Computed values

Crystal & Space group & Case & Theory & Remark & Result & measured \\
\hline
AuZnPd2In2 & Cm & - & DFT-r2SCAN & - & lattice parameter along the a axis 7.805 Å; b 4.515 Å; cell length c 5.857 Å; theoretical density 11.34 g cm⁻³; mean nearest-neighbour distance 2.720 Å; average bond length from Zn to its 14 closest atoms 3.030 Å & - \\
rhombohedral AlLa2Pt(11-20) surface & R3m, rhombohedral & 6.8 Å slab & MACE-MPA-0 (machine-learned potential) & - & surface energy 0.9 J/m2 & - \\
orthorhombic Hg2MgTe3(010) surface & Imm2, orthorhombic & 13.8 Å slab & HSEsol & doubtful: it includes the strain energy of another functional's geometry & surface energy 0.2 J/m2 & - \\
hexagonal Al3RuTa2 & P6_3/mmc, hexagonal & - & DFT-PBEsol & - & electronic density of states near the Fermi level (within about 0.4 eV) 0.642 states/eV per atom & - \\
tetragonal CoFe6NiPt2(110) surface & P4mm, tetragonal & 7.7 Å slab & DFT-PBEsol & - & total magnetic moment per atom 2.0 Bohr magnetons per atom & - \\
tetragonal ordered Ga0.2Al0.8As0.8Sb0.2(100) surface & I-4m2, tetragonal & 4.1 Å slab & DFT-r2SCAN & - & ionisation energy 5.3 eV & - \\
tetragonal AgAuZr4(110) surface & P4/mmm, tetragonal & 4.6 Å slab & SG4 & - & theoretical band gap Eg 0.0 eV & - \\
tetragonal BaIrNiSi2 & I-4m2, tetragonal & Pt substituting for Ni, substitution level 1/5 & DFT-r2SCAN & - & lattice parameter along the a axis 4.002 Å; cell length c 12.73 Å; average distance from the dopant site to its 4 nearest neighbors 2.424 Å; relative change in volume per atom 1.044 % & - \\
4H-SZn & - & C substituting for S (site 1 of 2), substitution level 1/16 & B3PW91 & - & theoretical largest energy gap near the Fermi level 2.095 eV; theoretical gap between the highest occupied and lowest unoccupied levels 0.000 eV; highest spin moment of any atom 0.630 μB & undoped SZn (4H, P63mc): band gap = 3.85 eV \\
tetragonal CoGaPtTi(100) surface & I-4m2, tetragonal & 7.7 Å slab & DFT-HSE06 & - & electronic density of states near the Fermi level (within about 0.2 eV) 0.442 states/eV per atom & - \\
tetragonal ordered W1.5Mo0.5Cr & P4/mmm, tetragonal & - & DFT-HSE06 & - & electronic density of states near the Fermi level (within about 0.2 eV) 0.302 states/eV per atom & - \\
rhombohedral C2CdCoO6 & R-3, rhombohedral & neutral Cd on the Co site, 40 atoms per supercell & DFT-HSE06 & doubtful & theoretical largest energy gap near the Fermi level 4.392 eV & - \\
tetragonal Hf2NiSi2 & P4/mbm, tetragonal & neutral Ni-site vacancy, 30 atoms per supercell & BEEF-vdW & - & electronic density of states near the Fermi level (within about 0.4 eV) 0.405 states/eV per atom & - \\
h-InO3Y & - & Ti substituting for In, substitution level 1/6 & MACE-MPA-0 (machine-learned potential) & - & substitutional energy -4.1 eV & - \\
orthorhombic S2Si & - & W substituting for Si, substitution level 1/16 & MS-B86bl & doubtful: it includes the strain energy of another functional's geometry & substitutional energy 3.0 eV & - \\
cubic CrNb & Pm-3m, cubic & neutral Cr on the Nb site, 32 atoms per supercell & DFT-HSE06 & - & electronic density of states near the Fermi level (within about 0.4 eV) 0.793 states/eV per atom & - \\